Sr3Y2O6 in #139; HSE06 hybrid DFT; calculated energy band gap: 4.08 eV
CaThI6 in #12; rev-vdW-DF2; calculated energy band gap: 2.59 eV
ordered Ga0.8Al0.2P0.2As0.8 in #160; HSE06 hybrid DFT; calculated energy band gap: 1.54 eV
HfPbO4 in #113; HSE06 hybrid DFT; calculated energy band gap: 2.44 eV
Cs4TlI3Cl2 in #1; HISS+SOC; calculated energy band gap: 4.48 eV
Nb8MoW in P-1; AM05; calculated energy band gap: 0.00 eV
wurtzite CdS in #186; DD-r²SCANH; calculated energy band gap: 2.55 eV; vs expt.: band gap = 2.4 eV (295 K)
RbLiTa2O6 in Pmm2; HSE06 hybrid DFT; calculated energy band gap: 3.66 eV